YAuO₂ (R-3m), (10-10) slab, 10.2 Å film / hybrid DFT (HSE06) (remark: doubtful: it includes the strain energy of another functional's geometry) / surface energy σ: 1.94 J m-2
TiMo3Ga2C2 (P3m1), (11-20) surface, 6.1 Å film / DFT (LDA) (remark: doubtful: it includes the strain energy of another functional's geometry) / surface energy σ: 2.86 J m-2